When Fe8SbAs2P (Imm2) is calculated with PBEsol, the mean nearest-neighbour (NN) distance of phosphorus for a coordination number of 9 is 2.402 Å.